DFT results

* 1T-PtS$_2$ (P$\bar{3}$m1, trigonal), pressurized to 3 GPa: rSCAN calculated min. direct gap 0.861 eV
* NaAuSnSe$_2$ (P2/c, monoclinic): HSE06 hybrid DFT calculated band gap 1.05 eV
* SnB2O3Br2 (P31m): vdW-DF2 frequency of the lowest Γ-point optical mode (negative values denote imaginary frequencies) -116.7 cm⁻¹
* cubic K1 N2 P1 (Fd-3m, No. 227): HSE06 hybrid DFT calculated min. direct gap 3.921 eV